[PET-OMat-S (machine-learned potential)] orthorhombic Mo-Pt compound MoPt3 (Pmmn, orthorhombic), ε_biax = +0.8% in the (100) plane: mean atomic volume = 15.6 Å3/atom
[HSE06] tetragonal WO3 (P4/ncc), +3% uniaxial strain along [110]: theoretical electronic band gap = 1.70 eV; vs observed: unstrained WO3 (P21/c): band gap = 2.8 eV (approximate)
[r2SCAN] Sr4As2ClBr (P2/m): formation energy = -1.93 eV atom⁻¹
[LDA] KSnH (Ama2), -2% biaxial strain in the (001) plane: lowest Γ-point phonon frequency excluding acoustic modes (imaginary reported as negative) = 41.70 1/cm
[PET-MAD-S 1.6 (machine-learned potential)] rhombohedral sodium zinc arsenide (Na4ZnAs2) (R-3m, rhombohedral), ε_biax = -2.4% in the (0001) plane: lowest Γ-point phonon frequency excluding acoustic modes (imaginary reported as negative) = 38.57 1/cm
[PET-MAD-S 1.6 (machine-learned potential)] LuCuCd (P63/mmc): mean atomic volume = 19.6 Å3/atom
[r2SCAN] Li2HgSiTe4 (I-42m): lowest Γ-point phonon frequency excluding acoustic modes (imaginary reported as negative) = 33.08 1/cm
[TPSS] tetragonal magnesium silver tin selenide (MgAg2SnSe4) (I-42m, tetragonal) (remark: doubtful: it includes the strain energy of another functional's geometry): formation energy = -0.48 eV atom⁻¹
[PBEsol] monoclinic Cs2Al2P2S (C2/m, monoclinic), ε_biax = -1% in the (001) plane: E_strain = 1.380 meV/atom, average in-plane stress (tensile positive) = -0.829 GPa
[HSE06] tetragonal niobium nickel germanide (NbNiGe) (P4/nmm, tetragonal), at the lattice parameters of ZrNiGe: theoretical electronic band gap = 0.00 eV
[PBEsol] SrAuZnSi2 (I-4m2): resistivity–mean free path product in the basal plane = 17.30 10⁻¹⁶ Ω m², out-of-plane (c-axis) ρλ product = 21.87 10⁻¹⁶ Ω m², ν_VRH = 0.256, v_L (polycrystal) = 4.659 km/s, shear sound speed (polycrystalline) = 2.667 km/s, Debye temperature (elastic) = 332.0 K
[r2SCAN] HfZr3N (Pm-3m): formation energy = -0.81 eV atom⁻¹